r²SCAN predicts that In on the Pt site in L10 CoPt [P4/mmm] (25% In-doped) has an electronic DOS in a window of about ±0.4 eV centered on the Fermi energy of 0.655 states/eV per atom, a spin polarisation of the electronic states near the Fermi level of -58.61 %, a net spin magnetisation per cell of 8.625 μ_B and a highest spin moment of any atom of 2.078 μ_B.
BEEF-vdW gives In on the Ga site (site 1 of 4) in La2AgGa10 [C2/m] (substitution level 1/40) an electronic DOS in a window of about ±0.4 eV centered on the Fermi energy of 0.331 states/eV per atom.
GGA-PBEsol gives Cu4Ni2InSn [Imma] an electronic DOS in a window of about ±0.4 eV centered on the Fermi energy of 0.437 states/eV per atom and a highest phonon frequency at q = 0 for the cell used in the calculation of 238.9 cm-1.
HSE predicts that Cu11Sb3 [Pm] has an electronic DOS in a window of about ±0.4 eV centered on the Fermi energy of 0.173 states/eV per atom.
GGA-PBEsol gives Mg2YSnN [P4/mmm] an electronic DOS in a window of about ±0.4 eV centered on the Fermi energy of 0.100 states/eV per atom.
GGA-PBEsol gives Ba2CuGeSi2 [Fmmm] an electronic DOS in a window of about ±0.4 eV centered on the Fermi energy of 0.388 states/eV per atom.
vdW-DF3-opt1 gives Cu on the Ge site in Sc2CoAl4Ge2 [I4/mmm] (substitution level 1/8) an electronic DOS in a window of about ±0.4 eV centered on the Fermi energy of 0.375 states/eV per atom.
r²SCAN+rVV10 predicts that Mg3RuO6 [R-3] has an electronic DOS in a window of about ±0.4 eV centered on the Fermi energy of 0.288 states/eV per atom, a spin polarisation of the electronic states near the Fermi level of 98.61 % and a highest spin moment of any atom of 1.401 μ_B.
HSEsol gives Ba4GaO [Pmn21] an electronic DOS in a window of about ±0.4 eV centered on the Fermi energy of 0.732 states/eV per atom.
GGA-PBEsol predicts that Au on the Ir site in TiIrSi [Pnma] (substitution level 1/8) has an electronic DOS in a window of about ±0.4 eV centered on the Fermi energy of 0.634 states/eV per atom.
r²SCAN gives Co on the Pt site in PtAgF4 [Fmmm] (substitution level 1/4) an electronic DOS in a window of about ±0.4 eV centered on the Fermi energy of 0.810 states/eV per atom, a spin polarisation of the electronic states near the Fermi level of -29.82 %, a net spin magnetisation per cell of 3.537 μ_B and a highest spin moment of any atom of 1.848 μ_B.
BEEF-vdW predicts that Mg23AuZn4Ga4 [P1] has an electronic DOS in a window of about ±0.4 eV centered on the Fermi energy of 0.384 states/eV per atom.